Computed values

Compound & Space group & Functional & Lowest optical phonon frequency at Γ (imaginary shown as negative) [cm⁻¹] \\
\hline
GaAl$_2$BAs$_4$ & No. 25 & BEEF-vdW & 72.54 \\
Ti$_3$WRu$_4$ & No. 47 & PET-MAD-S 1.6 (machine-learned potential) & 84.52 \\